At the r2SCAN level, Ga3InN4 (P-6m2) (remark: doubtful) shows a directionally averaged hole effective mass (harmonic mean) of 0.371 m_e.
According to revPBE, Ag2Li (P-3m1) has a N(E) within ~0.2 eV of EF of 0.295 states/eV per atom and a mean carrier speed at the Fermi energy of 10.98 10⁵ m/s.
According to PBEsol, CuPt-ordered InGaSb2 (R3m) (+1% uniaxial strain along [11-20]) has an average lateral strain of -0.281 %.
According to rev-vdW-DF2, InBP2 (P-6m2) (remark: doubtful) has a N(E) within ~0.2 eV of EF of 0.204 states/eV per atom.